clean InSb(110) surface, neutral Al atom on In's site, 1.80 nm² cell
functional: r2SCAN+rVV10
average bond length between Al in the outermost atomic layer and its host neighbors: 2.65 Å
average Al–host bond length for Al in the second atomic layer: 2.70 Å
average aluminum–host bond length (aluminum in the third atomic layer): 2.69 Å
mean Al–host nearest-neighbor distance in the fourth atomic layer: 2.69 Å
mean bond length ⟨d(Al–host)⟩ for Al at a site in the 6th atomic layer: 2.70 Å